According to DFT-HSE06, a neutral Ni vacancy defect (site 2 of 3) in rhombohedral SrLa2Ni9 in R-3m (36-atom cell) (remark: doubtful) has a net spin moment of the cell of 10.19 μB.

At the PET-OMat-S (machine-learned potential) level, Hf4Cu4Ge2Si2Bi3Sb in Fmm2 shows a shear modulus (Hill average) of 32.10 GPa, a Young's modulus (Hill average) of 86.00 GPa, a highest zone-centre vibration of the computed cell of 284.4 cm⁻¹, an energy of mixing from Hf2Cu2GeSiSb2 and Hf2Cu2GeSiBi2 in the P-4m2 structure of 1.944 meV/atom, a Poisson's ratio (Hill average) of 0.339 and a longitudinal speed of sound in a polycrystal of 3.581 km/s.